According to rVV10, Al3B4N7 (Cm) (at 6 GPa) has a m_h* (harmonic average over directions) of 1.179 m0.
According to MACE-MPA-0 (machine-learned potential), zinc-blende AsGa (F-43m, no. 216) ((110) plane strained biaxially by +2%, remaining dimensions unchanged) has an energy relative to the unstrained structure of 8.441 meV per atom and a mean in-plane stress σ_∥ (positive = tensile) of 2.699 GPa.
According to PBE+D3(BJ), Ta4Se7S (Cm) has an average DOS within approximately ±0.4 eV of the Fermi level of 0.627 states/eV per atom.
At the GLLB-SC level, monoclinic gold aluminum chloride AuAlCl₄ (C2/m, no. 12) (pressure: 2 GPa) shows a computed min. direct gap of 3.312 eV.
At the LDA level, trigonal CrSSe (P3m1, no. 156) (biaxially strained by -3% in the (0001) plane) shows a total magnetic moment per atom of 0.70 μ_B/atom.
According to PBE+D4, GaB7N6P2 (Cm) (at 1.5 GPa) has a conduction-band effective mass of 0.62 m0.
According to r²SCAN, orthorhombic Au-Ag-In compound AuAg₉In₂ (Cmmm, no. 65) has a lattice parameter a of 5.828 Å, a b lattice parameter of 17.69 Å, a cell parameter along the c axis of 4.201 Å, a mass per unit volume of 10.71 g/cm^3, a ⟨d_NN⟩ of 2.905 Å and a shortest center-to-vertex distance in the In coordination polyhedron of 2.914 Å.
According to r²SCAN, monoclinic C₅Ge₅SiSn (Pm, no. 6) (under uniaxial strain of +1% in the [010] direction, other dimensions fixed) has an average DOS within approximately ±0.4 eV of the Fermi level of 0.123 states/eV per atom.